Simulation summary

formula & system & theory & remark & result \\
\hline
monoclinic HfO$_2$ & C$_{\mathrm{O}}$–Mg$_{\mathrm{Hf}}$ center, charge +2, at a 3-fold site of O, C1 symmetry, local vibrational mode: the highest of 3, mainly a stretch of O-C & HSE06 at r2SCAN's lattice & its lab check passed, but had no case like this & harmonic vibrational frequency 1352 cm-1 \\
a 5-atom Ir cluster on α-cristobalite SiO2(101) with 4.9 NH2 per nm² & lowest form found, unreacted with the surface & rev-vdW-DF2 & the same calculation in r2SCAN+rVV10 missed its lab check; may include a change of the surface itself; rests on an intact structure that is metastable against reacting with the surface; the surface is metastable, as it has a lower form & energy per atom to break the cluster up completely into isolated adatoms on the surface 1.33 eV; binding energy of one atom to the rest of the adsorbed cluster, relative to an isolated adatom (positive if bound) 1.74 eV; per-atom energy with the bulk metal as zero 3.16 eV; average binding energy per atom of the supported cluster, free-atom reference (positive = bound) 4.55 eV \\
reaction IrCp(CO)2(g) + 29/2 H2O2(g) → Ir(s) + 7 CO2(g) + 17 H2O(g) & - & rev-vdW-DF2 & this method missed its lab check, putting depositions too far uphill & reaction energy without zero-point or thermal corrections -46.34 eV; Gibbs free energy of reaction at 200 °C and 1 bar partial pressure of each gas -51.82 eV; Gibbs free energy of reaction at 300 °C and 1 bar partial pressure of each gas -52.91 eV; Gibbs free energy of reaction at 400 °C and 1 bar partial pressure of each gas -53.97 eV \\
gaseous AlMe(AsH3)⁻ & doublet, anion of: (arsine)(methyl)aluminium & ωB97X-D3(BJ) & more diffuse functions might bind the anion more; the ion is at best metastable & Hirshfeld charge of the aluminum atom -0.43 e; methyl ligand Hirshfeld charge q(Me) -0.40 e; Hirshfeld charge on the arsine ligand -0.17 e; Hirshfeld spin density on Al 0.58; CH3 spin population (Hirshfeld) 0.06; Hirshfeld spin population on the arsine ligand 0.35 \\
glassy InGaZnO$_4$ & O atom (bonded to 2 Ga and 1 Zn; 3.03 Å from the defect) at interstitial H (charge -1; as H on metal; nearest metals Zn at 1.7 Å, Zn at 1.7 Å, In at 2.6 Å, Ga at 3.3 Å and Zn at 3.3 Å) & LAK on r2SCAN geometries & such values missed their lab check; a learned potential made the glass; usually not the lowest form at this charge & ¹⁷O quadrupole coupling C_Q (eQV_zz/h) 4.23 MHz \\
gas-phase dissociative electron attachment e⁻ + SnCpCl3 → SnCpCl2⁻ (rearranged) + Cl & - & r2SCAN-D4//ωB97X-D3(BJ) & not checked against measurements & reaction threshold energy from thermochemistry at 0 K -0.11 eV \\
two-atom system of uncharged Na and Ba in free space & lowest electronic state found, relative to the separate atoms & scalar-relativistic PBE0 & not checked against measurements & interaction energy at a separation of 1.1 Å 75.11 eV; interaction energy at a separation of 1.2 Å 53.71 eV; interaction energy at a separation of 1.3 Å 39.19 eV; interaction energy at a separation of 1.4 Å 28.82 eV; interaction energy at a separation of 1.5 Å 21.25 eV; interaction energy at a separation of 1.6 Å 15.54 eV \\
CH$_3$C(C)CHCC* → CH$_3$C(C)CHC* + C* on O-precovered Ru(0001) (11.8 O/nm²) & 1.02 nm² cell & harmonic transition-state theory on RPBE//rev-vdW-DF2 & - & log10 of the rate constant of the forward reaction in s⁻¹ at 200 °C -6.6; log10 of the rate constant of the forward reaction in s⁻¹ at 300 °C -3.2; log10 of the rate constant of the forward reaction in s⁻¹ at 400 °C -0.8; log10(k$_{rev}$/s⁻¹) at 300 °C, per site at unit coverages 2.6 \\
an isolated pair of neutral O and Pd atoms & lowest electronic state found, relative to the separate atoms & scalar-relativistic CCSD(T) & not checked against measurements & interaction energy at a separation of 0.7 Å 219.4 eV; interaction energy at a separation of 0.8 Å 125.4 eV; interaction energy at a separation of 0.9 Å 73.57 eV; interaction energy at a separation of 1 Å 43.15 eV; interaction energy at a separation of 1.1 Å 24.56 eV; interaction energy at a separation of 1.2 Å 13.07 eV \\
Hf silicate Hf-O bond cleavage by H$_3$PO$_4$ (Hf(OH)$_3$-OSi(OH)$_3$ cluster, water as solvent) & 3 further explicit waters, etchant at 1 mol/L, a path on which the metal first binds the new group & ωB97M-V/SMD//B3LYP-D4 & this method missed its lab check; in ωB97M-V/SMD it lies below a neighboring minimum, so is no barrier from that side; includes the metal's uptake of water; the metal may hold too few waters; forms with a further bridge, which can be much lower, were left out & relative free energy of the second transition structure (H transfer) at 25 °C, with the sum of the isolated reactants set to zero -67.4 kJ/mol \\
CNH$_2$* dissociation to NH$_2$* + C* over the Si-terminated C54-TiSi$_2$(111) slab & - & rev-vdW-DF2 & not checked against measurements; the surface itself rearranges & reaction energy for separately adsorbed reactants and products -1.03 eV \\
anatase (TiO$_2$) & Fe$_{\mathrm{Ti}}$, charge 0, spin 2, about D2d symmetry, nucleus: Ti with 6 O at 1.89 to 2.01 Å, 3.78 Å from the atom with the most spin, mean of 4 alike & r2SCAN on HSE06 geometries & hardly checked against measurements for such a metal; in a test radical the isotropic part was over 25% off the all-electron value & ⁴⁷Ti isotropic hyperfine coupling constant -0.59 MHz; axial component of the ⁴⁷Ti hyperfine tensor, (A∥ − a$_{iso}$)/2 -0.19 MHz \\
HCN adsorbed on hydroxylated α-Al2O3(0001), with 15.3 bridging OH per nm² & coverage 0.73 per nm², intact & ωB97M-V//r2SCAN+rVV10 & not checked against measurements & E$_{ads}$ (negative for stable adsorption) -0.41 eV \\
rutile TiO2 with 1 Sc for Ti and 1 F for O in 8 formula units & lowest arrangement found, stress-free, space group Imm2, the ideal rutile cell's axes a ≤ b, single domain at 0 K and fixed strain & r2SCAN+rVV10 with PBEsol's Born charges and ε∞ & this method missed its lab check; undoped rutile TiO2 comes out much too soft & b-axis relative permittivity between −1 and +1 MV/cm 104; change in b-axis polarization from 0 to 1 MV/cm, for the stiffer sign of the field 9.01 μC cm⁻²; energy storage density at 1 MV/cm along b, in the stiffer direction 4.43 J/cm³; P$_{ind}$ along b at 1 MV/cm (softer field polarity) 9.26 μC cm⁻²; dielectric energy density at 1 MV/cm applied in the more easily polarised sense of the b axis 4.64 J/cm³ \\
gas-phase reaction ZnMeF → ZnMe + F & - & a collision-limit estimate on r2SCAN-D4//PBE0-D3(BJ) & not checked against measurements & log10(k∞,max/s⁻¹) at 200 °C -41.9; log10(k∞,max/s⁻¹) at 300 °C -31.6; log10(k∞,max/s⁻¹) at 400 °C -24.4 \\
the aqueous cleavage of the Si-N bond of Si(NH2)2-NH in the ring Si(NH2)2NH(SiH2NH) (a cluster model of silicon nitride) by HF2⁻ & 3 further explicit waters, etchant at 1 mol/L, associative path & ωB97M-V/C-PCM//B3LYP-D4 & this method missed its lab check & ΔG(separated reactants → reactant complex) at 25 °C 45.6 kJ/mol; activation free energy from the separated reactants to the first transition state (Si–F bond formation) at 25 °C 53.3 kJ/mol; G(first intermediate, adduct) − G(separated reactants) at 25 °C -18.6 kJ/mol; free energy of intermediate 2 (an adduct) with respect to the isolated reactants at 25 °C -38.6 kJ/mol; G$_{rel}$ of the product complex (25 °C, reference: infinitely separated reactants) -101.2 kJ/mol \\
gaseous HCOF & name: formyl fluoride & r2SCAN-D4//ωB97X-D3(BJ) & this method's mean absolute error is over its lab check's limit & vertical IE 12.41 eV \\
PO adsorbed on the Co/Si termination of CoSi(100) & - & r2SCAN+rVV10//rev-vdW-DF2 & the same calculation in rev-vdW-DF2 missed its lab check; the energy of spin polarization is rev-vdW-DF2's; the slab's lower magnetic state isn't used & E$_{form}$ (ref. H$_2$O(g), PH$_3$(g), H$_2$(g)) -1.28 eV \\
Mo(C$_2$H$_4$)Cl$_3$_ads on molybdenum (110) & - & optB88-vdW//rev-vdW-DF2 & the same calculation in rev-vdW-DF2 missed its lab check & formation energy referenced to solid Mo and gas-phase CH$_4$, HCl and H$_2$ -3.89 eV \\
reactant complex of the gas-phase protolysis Ir(C2H4)2Cp + HCl → Ir(C2H4)2Cl + CpH & singlet & ωB97X-D3(BJ) & - & S$_{rel}$ (298 K, 1 bar, separated reactants as zero) -130.6 J/(mol K); sum of Hirshfeld charges on the atoms of the first reactant 0.08 e \\
anatase TiO2 with 1 N for O and 1 F for O in 16 formula units & lowest arrangement found, stress-free, space group Pmm2, the ideal anatase cell's axes a ≤ b & r2SCAN+rVV10 & this method missed its lab check & soft-mode wavenumber along a 250 cm-1; soft-mode frequency ω$_s$ in the b direction 248 cm-1; soft-mode wavenumber along c 333 cm-1; soft-mode dielectric strength normalised to the sum over all polar phonons (E ∥ a) 0.59; Δε$_{soft}$/ε$_{ion}$ along b 0.48; soft-mode fraction of the ionic dielectric tensor component ε$_{ion}$,cc 0.48 \\
gaseous Ge2H6⁻ & doublet, anion of: digermane & ωB97X-D3(BJ) & the ion is at best metastable & shortest central atom–ligand distance d(Ge–H) 1.569 Å; maximum Ge–H distance (central atom to ligand) 1.619 Å; internuclear separation R(Ge–Ge) 2.676 Å; smallest Ge-Ge-H angle (at the central atom) 102 degrees; largest Ge-Ge-H angle (at the central atom) 145 degrees; smallest H-Ge-H angle (at the central atom) 100 degrees \\
amorphous HfO$_2$ layer between (001)-oriented TiN electrodes with an additional 5.2 oxygen atoms per square nanometre & Hf atom (bonded to 7 O at 2.07 to 2.36 Å; 2.9 Å from the defect's centre; 2.7 Å into the amorphous HfO2 from the electrode's outer plane) at O on N's site (in the electrode's outer plane) in a stack & r2SCAN ΔSCF & atoms' shifts narrowly missed their lab check; one small model of the interface; the stack has a lower, rebuilt form; the shift's zero is unsure by a few tenths of an eV; the frozen core made Hf's shifts 21% too large in test molecules & ΔBE(Hf 4f) vs. the defect-free a-HfO$_2$ average at 3–5.5 Å from the metal 0.30 eV \\
the gas-phase dissociative ionization e⁻ + AlMe2Br → AlMe2⁺ + Br + 2 e⁻ & - & PBE0-D3(BJ)//ωB97X-D3(BJ) & not checked against measurements & reaction threshold energy from thermochemistry at 0 K 10.68 eV \\